DFT results

compound & system & functional & remark & result \\
\hline
amorphous InGaZnO4 of low density (4.75 g/cm³) & O atom (neighbours Ga at 1.81 Å (which has 4 O), In at 2.04 Å (4 O), Zn at 2.40 Å (5 O); 3.43 Å from the defect) at an O vacancy (charge 0; the missing O was bonded to 1 In and 2 Zn; nearest metals In at 2.0 Å, Zn at 2.2 Å, Zn at 2.6 Å, Ga at 3.1 Å and Ga at 3.3 Å), 1 eV broadening, energy scale calibrated to ZnO's measured peak & r²SCAN with a full core hole & not checked against measurements; a learned potential made the glass; includes a lasting rearrangement of the glass & O K-edge absorption cross section at the 1st of 2 peaks 0.68 Mb; O K-edge absorption cross section at the 2nd of 2 peaks 1.00 Mb \\
a-In–Ga–Zn–O with cation ratio In:Ga:Zn = 10:1:1 & O atom (neighbours In at 2.04 Å (which has 5 O), In at 2.07 Å (6 O), In at 2.14 Å (6 O), In at 2.45 Å (7 O)), defect-free, quenched sample 4, rearranged to a lower form, 1 eV broadening, energy scale calibrated to ZnO's measured peak & r²SCAN with half a core hole & not checked against measurements; a learned potential made the glass & O K-edge absorption cross section at the 1st of 3 peaks 1.14 Mb; O K-edge absorption cross section at the 2nd of 3 peaks 0.96 Mb; maximum cross-section of the 3rd of 3 peaks in the O K-edge absorption spectrum 0.42 Mb \\